{"compound": "Fe3Ni3Sb2As", "space_group": "P-6, No. 174", "method": "r2SCAN", "remark": "not the ground state; doubtful: the cell and its end members may not have kept one structure", "energy of mixing from FeNiAs and FeNiSb in the P-62m structure [meV/atom]": -33.94}